P42/nmc tetragonal modification of HfO₂, epitaxial constraint: polar phase (011), biaxial strain +2%, orientation chosen by lowest energy for this phase by r²SCAN+rVV10 (remark: this method missed its lab check; the tetragonal cell is distorted, and is tetragonal only on average) => total energy relative to the ferroelectric orthorhombic (Pca2_1) film 72.8 meV per formula unit